Formula, Space group, System, Method, Result, observed
TaSbO₅, "I4mm, tetragonal", pressure: 12 GPa, GGA-PBEsol, unit-cell edge length a 5.267 Å; length of lattice vector c 8.520 Å; D_calc 5.378 g/cm^3; average nearest-neighbor distance 1.855 Å; shortest Ta nearest-neighbour distance 1.794 Å; maximum first-shell Ta–neighbour separation r_max 1.891 Å, -
hcp Cu, -, pressure: 3 GPa, GGA-PBEsol, unit-cell edge length a 2.509 Å; length of lattice vector c 4.097 Å; D_calc 9.449 g/cm^3; average nearest-neighbor distance 2.509 Å; shortest Cu nearest-neighbour distance 2.509 Å; maximum first-shell Cu–neighbour separation r_max 2.509 Å, "Cu (fcc, Fm-3m) at ambient pressure: density 8.94 g/cm³"
MgGeN₂, "R3m, rhombohedral", pressure: 5 GPa, GGA-PBEsol, unit-cell edge length a 3.168 Å; length of lattice vector c 16.07 Å; D_calc 4.456 g/cm^3; average nearest-neighbor distance 1.869 Å; ΔV/V -3.232 %, "MgGeN2 (Pna21) at ambient pressure: density 4.41 g/cm³ (X-ray density, X-ray powder diffraction)"
Hf₂Zr₂WC₅, "R3̄m, rhombohedral", +1% biaxial strain parallel to (0001), GGA-PBEsol, unit-cell edge length a 3.262 Å; length of lattice vector c 39.40 Å; D_calc 10.75 g/cm^3; average nearest-neighbor distance 2.280 Å; shortest Zr nearest-neighbour distance 2.321 Å; maximum first-shell Zr–neighbour separation r_max 2.332 Å, -
PdNi₃Ge₂Si₂, "Pm, monoclinic", pressure: 5 GPa, GGA-PBEsol, unit-cell edge length a 5.341 Å; lattice constant b 3.354 Å; length of lattice vector c 5.719 Å; D_calc 7.843 g/cm^3; average nearest-neighbor distance 2.319 Å; shortest Pd nearest-neighbour distance 2.416 Å, -
GaVC₂, "P6₃mc, hexagonal", -, GGA-PBE, unit-cell edge length a 3.314 Å; length of lattice vector c 10.53 Å; D_calc 4.798 g/cm^3; average nearest-neighbor distance 1.925 Å, -
ordered Hg₀.₅Zn₀.₅Se, "P3m1, trigonal", +0.8% biaxial strain parallel to (0001), r²SCAN, unit-cell edge length a 4.203 Å; length of lattice vector c 34.42 Å; D_calc 6.683 g/cm^3; average nearest-neighbor distance 2.535 Å; shortest Hg nearest-neighbour distance 2.636 Å; maximum first-shell Hg–neighbour separation r_max 2.654 Å, -
CrGe2S3, Immm, -2.4% uniaxial strain along [001], GGA-PBEsol, unit-cell edge length a 3.729 Å; lattice constant b 5.228 Å; length of lattice vector c 10.80 Å; D_calc 4.627 g/cm^3; average nearest-neighbor distance 2.541 Å; shortest Ge nearest-neighbour distance 2.595 Å, -
ordered BiSbS₁.₅Te₁.₅, "C2/m, monoclinic", -, PBE+D3(BJ), unit-cell edge length a 19.66 Å; lattice constant b 4.124 Å; length of lattice vector c 7.168 Å; D_calc 6.546 g/cm^3; average nearest-neighbor distance 2.831 Å; interaxial angle β in the conventional cell 95.47 deg, -
NaBiHf₂O₆, "I4̄2m, tetragonal", -, GGA-PBEsol, unit-cell edge length a 5.618 Å; length of lattice vector c 8.230 Å; D_calc 8.758 g/cm^3; average nearest-neighbor distance 2.152 Å, -
CuPt-ordered GaAlAs2, R3m, at 2 GPa, r²SCAN, unit-cell edge length a 3.978 Å; length of lattice vector c 19.48 Å; D_calc 4.601 g/cm^3; average nearest-neighbor distance 2.435 Å; shortest Ga nearest-neighbour distance 2.437 Å; maximum first-shell Ga–neighbour separation r_max 2.438 Å, -
ordered Ge₀.₄Si₀.₆, "C2/m, monoclinic", -1.2% biaxial strain parallel to (001), GGA-PBEsol, unit-cell edge length a 20.09 Å; lattice constant b 3.867 Å; length of lattice vector c 5.574 Å; D_calc 3.657 g/cm^3; average nearest-neighbor distance 2.363 Å; shortest Si nearest-neighbour distance 2.340 Å, -